{"compound": "aqueous-phase rupture of the Si–O linkage by H2O in titanium silicate modeled as the cluster Si(OH)3-OTi(OH)3", "system": "3 further explicit waters, in pure water, associative path", "method": "ωB97M-V/C-PCM//B3LYP-D4", "remark": "this method missed its lab check; the change with temperature is unreliable; the metal has fewer neighbors than in many solids, so may react far more easily than its film; the metal may hold too few waters; forms with a further bridge, which can be much lower, were left out", "log10 of the per-bond transition state theory rate in s⁻¹ at 80 °C in pure H2O": 2.1, "log10 of the per-bond transition state theory rate in s⁻¹ at 160 °C in pure H2O": 3.4}
{"compound": "peroxyacetic acid/HF oxidation of the Ge-Ge bond in GeH(GeH3)2-GeH3, a cluster model of germanium, in water", "system": "3 further explicit waters, etchant at 1 mol/L, its parts already together, one-step oxidation", "method": "PBE0-D3(BJ)/SMD//B3LYP-D4", "remark": "this method missed its lab check; the change with temperature is unreliable; B3LYP-D4 and ωB97M-V disagree, so the saddle may be misplaced; ωB97M-V's barriers for Ge and SiGe are far above those from measured etch rates", "log10 of the per-bond transition state theory rate in s⁻¹ at 80 °C with 1 M preformed etchant complex": -7.1}
{"compound": "aqueous HF + H3O⁺ etch step on an oxidized W nitride surface (cluster WO2(OH)-NHWO2OH, W-N bond broken)", "system": "3 further explicit waters, etchant at 1 mol/L, its parts already together, a path on which the metal first binds the new group", "method": "ωB97M-V/C-PCM//B3LYP-D4", "remark": "this method missed its lab check; the change with temperature is unreliable; the metal has fewer neighbors than in many solids, so may react far more easily than its film; the metal may hold too few waters; ωB97M-V's barriers on metals are below measured ones; forms with a further bridge, which can be much lower, were left out", "log10 of the per-bond transition state theory rate in s⁻¹ at 80 °C with 1 M preformed etchant complex": 9.2}
{"compound": "reaction in water in which H2SO5 oxidizes the Si–H bond of Si(SiH3)(OH)2–H (a molecular model of silicon)", "system": "3 further explicit waters, etchant at 1 mol/L, its parts already together, multistep oxidation", "method": "r²SCAN-D4/SMD//B3LYP-D4", "remark": "this method missed its lab check; the change with temperature is unreliable", "log10 of the per-bond transition state theory rate in s⁻¹ at 80 °C with 1 M preformed etchant complex": 4.0, "log10 of the per-bond transition state theory rate in s⁻¹ at 130 °C with 1 M preformed etchant complex": 4.0}